Computed values

According to optB86b-vdW on r2SCAN geometries, vacancy-mediated migration of calcium in vanadium nitride (space group P-6m2) (on V's site, paired with a vacancy of V) (remark: the same calculation in r2SCAN missed its lab check; a structure wasn't relaxed in its final electronic state) has an activation energy of diffusion at a fixed vacancy concentration of 1.77 eV.
According to BEEF-vdW on rescaled rev-vdW-DF2 geometries, Ni in place of one Sc atom 2.6 Å below the Sc-terminated ScSi(010) surface (axes c < a < b, Ni relaxes off the site) (remark: the same calculation in rev-vdW-DF2 missed its lab check on pure metals) has a substitution energy (Ni taken from ferromagnetic solid Ni, Sc returned to solid Sc) of 2.16 eV and a segregation energy (from the like site 4.8 Å deep, negative if this site is favored) of -0.02 eV.
According to HISS, the fluorine–magnesium complex (F_{i}–Mg_{Zn}) in IGZO (space group P2/m) (with its cations ordered, net spin 1 μB at charge 0 and 0 μB at charge -1) (remark: the same atoms are lower as another defect) has a mass-weighted displacement ΔQ between the charge states (0/-1) of 5.33 amu^½ Å and a largest displacement of an atom between the charge states (0/-1) of 0.53 Å.
According to r2SCAN+rVV10, a surface O atom (bonded to Si, and to W of the adsorbate; 0.3 Å below the adsorbate-free surface's top heavy atom) beside the adsorbed product of the step O-WCl4* + H2S → O-WCl3(SH)* + HCl (earlier: WCl5 binds at O-H and loses Cl as HCl) on α-cristobalite SiO2(101) with 4.9 single silanols per nm² (coverage 0.61 per nm²) (remark: the product may have lower forms) has a bond length O-Si of 1.66 Å and a bond length O-W (to the adsorbate) of 1.81 Å.